Compound  Symmetry  Functional  Remark  Result
WMoTi4Se2Te10  Cm  r²SCAN+rVV10  -  mean distance from Mo to its 6 nearest neighbours 2.705 Å; mean distance from W to its 6 nearest neighbours 2.700 Å
WMoNb2Se8  Pm  r²SCAN+D3(BJ)  -  mean distance from Mo to its 6 nearest neighbours 2.546 Å; mean distance from W to its 6 nearest neighbours 2.542 Å
VMo2Se6  Cm  r²SCAN+D3(BJ)  -  mean distance from Mo to its 6 nearest neighbours 2.523 Å
WMoCr4S4Se8  Cm  rVV10  doubtful  mean distance from Mo to its 6 nearest neighbours 2.447 Å; mean distance from W to its 6 nearest neighbours 2.443 Å
MoCr2WZr2  C2/m  DFT (r2SCAN)  -  mean distance from Mo to its 6 nearest neighbours 2.615 Å; mean distance from Cr to its 6 nearest neighbours 2.595 Å